AbA BcB-stacked Janus bilayer MoSSe (Se-Mo-S/S-Mo-Se) (layers pressed together at 1 GPa, registry given from bottom to top, anions as capital letters) was studied in HSE06 on r2SCAN+rVV10 geometries (remark: not checked against measurements), where its EVB(K) − E_(VB−1)(K) equals 80 meV and its change in average atomic-site electrostatic potential from the bottom layer to the top layer equals -75.0 mV.